We ran r2SCAN on the Al2 C1 S1(11-20) surface (space group R3m) (6.9 Å film) and found that its surface energy is 1.31 J/m2.
When O6 Sn1 Sr2 Ti1 (space group P4/mmm) is calculated with r2SCAN (remark: doubtful), the hole mass (harmonic mean over directions) is 1.138 m_e.